Calculated properties

HoFeC$_{2}$ (Amm2, No. 38) by r2SCAN -> volume 12.1 Å³/atom
Th2GeSi (Pmc21) by r²SCAN, from the optical spectrum -> plasma energy of the free electrons 2.57 eV
V$_{13}$Re$_{2}$ (P$\bar{1}$, No. 2), ($\bar{1}$11) facet by r2SCAN -> surface energy 2.93 J/m2
TlCuHfS$_{3}$ (Cmcm, No. 63) by r2SCAN -> magnetic moment 0.00 μB/atom